{"compound": "amorphous SiO2 with 4.1×10¹⁴ OH/cm²", "system": "(ethylcyclopentadienyl)(pyrrolyl)ruthenium adsorbed on a full inhibitor layer of (dimethylamino)trimethylsilane (bound by SiMe3(NMe2) + H* → SiC3H9* + C2H7N; 2.8 per nm²), 1.45 nm² supercell", "method": "transition-state theory on ωB97M-V//r2SCAN+rVV10", "remark": "not checked against measurements; one patch of a glass that a learned potential made; the slab has a lower form; with estimated vibrations", "log10 of the molecular desorption rate constant in s⁻¹ at 150 °C": 10.3, "log10 of the molecular desorption rate constant in s⁻¹ at 250 °C": 11.8, "log10 of the molecular desorption rate constant in s⁻¹ at 350 °C": 12.8}